First-principles data

* diamond-structure Si (Fd-3m) in which Be replaces 0.781% of the atoms (N_Be = 3.9×10²⁰ cm⁻³), without spin-orbit coupling, periodic arrangement of neutral dopant atoms, undoped bulk r2SCAN cell dimensions: LAK on r2SCAN geometries (remark: the same calculation in HSE06 missed its lab check) calculated change in the gap between the host-like VBM and CBM on doping -0.106 eV
* melt-quenched amorphous InGaZnO4 (quench rate 270 K/ps), O atom (bonded to 3 In and 1 Zn; 2.63 Å from the defect) at an O vacancy with one H 3.0 Å away (charge -1; as H on metal; the missing O was bonded to 1 In, 1 Ga and 1 Zn; the metals nearest to the vacant site are Zn at 1.6 Å, In at 2.0 Å, Ga at 2.5 Å, Zn at 3.1 Å and Zn at 3.5 Å): LAK on r2SCAN geometries (remark: such values missed their lab check; a learned potential made the glass; it may ionize in a larger cell; metals trap two of the electrons, and in HSE06 such forms are almost never as stable as charge +1; includes a lasting rearrangement of the glass) C_Q(¹⁷O) 2.15 MHz
* additional Ar atom in a-Ta2N, in one cell, at the most stable site, with nearby atoms Ta 2.65, Ta 2.84, N 2.88, N 2.89, Ta 2.93, N 3.02, Ta 3.10, Ta 3.13, Ta 3.23 Å away, without zero-point energy: r²SCAN (remark: not checked against measurements; a site's energy may be too low, if the glass itself settled; a most stable site has a host atom moved to another place, and a lower one may have been missed; a learned potential made the glass) minimum solution energy per Ar atom, referenced to gaseous Ar 2.79 eV
* amorphous In-Zn-O with In:Zn = 1:2, Zn atom (bonded to 4 O; 3.12 Å from the defect) at an O vacancy with two H 4.3 Å away (charge 0; as two H on metals; the missing O was bonded to 4 In; the metals nearest to the vacant site are In at 2.2 Å, In at 2.7 Å, In at 2.7 Å, In at 2.9 Å and Zn at 3.0 Å): r²SCAN (remark: such values missed their lab check; a learned potential made the glass; includes a lasting rearrangement of the glass) ⁶⁷Zn quadrupolar coupling constant C_Q 40.1 MHz, asymmetry ηQ of the quadrupole coupling tensor 0.59
* adsorbed CCHCHCHC on IrAl(110) (mixed Al/Ir termination, Al precoverage 15.6 nm⁻²), A = 1.02 nm²: RPBE//rev-vdW-DF2 (remark: the same calculation in rev-vdW-DF2 missed its lab check on clean surfaces) E_f (vs. CH4(g), H2(g)) 7.38 eV, change in adsorbate binding energy from the clean surface (positive = weakened, negative = strengthened) 0.32 eV
* bare rutile TiO2(110), ordered monolayer of the thiol C7H8S (R-SH → RS* + H*, R = benzyl, H* on a surface anion): rev-vdW-DF2 (remark: not checked against measurements; sensitive to the slab's thickness; a small difference, which magnifies errors; at one density or more, protons moved, so the layer isn't quite the equation's product) incremental reaction energy per added molecule (2.61 → 3.49 nm⁻², negative if exothermic) -1.7 eV
* O vacancy near the interface of SiO2 on Si3N4 (model 2), z = 4.2 Å into a-SiO2 (z = 0 at interface 1), bonding neighbors: 2 Si: HISS (remark: one site in one model; one charge is only metastable; the same calculation in HSE06 missed its lab check) Et − Ev (+2/0), a-Si3N4 -0.10 eV, Et − Ev (+1/0), a-Si3N4 -1.82 eV
* [Ge(C3H2O4)(H2O)](aq), trigonal pyramidal, singlet, ligand bound by 2 carboxyl O; ligand, in any protonation state: malonate: B3LYP-D4/C-PCM with 12 explicit outer waters mean length of the Ge–O bonds to the ligand's carboxyl donors 1.956 Å, mean germanium–oxygen distance for inner-sphere water ligands 1.991 Å, number of solute–H···OH₂ hydrogen bonds to the outer waters 2, total number of HBs accepted from the outer solvating waters 5
* In-O bond breaking in In(OH)2(H2O)-OZn(OH)(H2O)2 by aqueous HCl, as a cluster model of an oxide of In, Ga, Zn or Sn (IGZO, ITO and the like), 1 M pre-complexed etchant, +3 explicit H2O, new metal-ligand bond forms first: LC-ωPBE-D3(BJ)/SMD//B3LYP-D4 (remark: this method missed its lab check; the change with temperature is unreliable; the metal has fewer neighbors than in many solids, so may react far more easily than its film; the metal may hold too few waters; ωB97M-V's barriers on metals are below measured ones; forms with a further bridge, which can be much lower, were left out) log10 of the per-bond transition state theory rate in s⁻¹ at 80 °C with 1 M preformed etchant complex 7.1
* cubic GaP, point defect Ni_Ga, total magnetization (μB): 3 for q = 0, 2 for q = -1: HSE06 (remark: such values missed their lab check) emission FWHM at 0 K for electron capture in charge state 0 0.15 eV
* bare TiN(100), C atom (bonded to 2 F, and to N and Ti of the surface) of intact adsorbed CF2, coverage 0.86 per nm²: r2SCAN on r2SCAN+rVV10 geometries ground-state Bader charge of C 1.08 e, q_Bader(C) with the core hole (hole charge included) 0.26 e, gain in QTAIM electron population of the adsorbate due to the core hole (exaggerates the charge transfer) 1.30
* α-quartz SiO2, Ga_Si–Zr_Si complex, total magnetization (μB): 1 for q = 0, 0 for q = -1: HISS (remark: the pair isn't bound at some charges; such barriers missed their lab check, and real ones can be far lower) Eb (Marcus), hole capture, q = -1 0.07 eV